Calculated properties

Calculations on LiNaSb2Se4 (space group No. 11) (superlattice with 2/2 periodicity) with r²SCAN (remark: doubtful: differences from other cells or methods may come from unequal k-meshes, smearings or other settings) yield a calculated VBM–CBM gap of 0.5 eV.

Calculations on ZnHgHf2O6 (space group R32) (1 + 1 superlattice) with PBEsol yield a calculated VBM–CBM gap of 1.9 eV.